Simulation summary

Within rev-vdW-DF2, H loss from cyclo[CCH2CH2CHCH(O)CH2CH2CH]* to the surface, giving cyclo[CCCH2CH2CH(O)CHCH2CH2]* + H*, on Ir(211) is found to have a C–H distance in the transition state, breaking bond of 1.46 angstrom, an abs(ν_imag) at the TS, rigid slab of 656 cm^-1, a Q_ads^TS (Bader, net) of -0.61 e and a zero-point energy correction to the forward activation energy of -0.13 eV.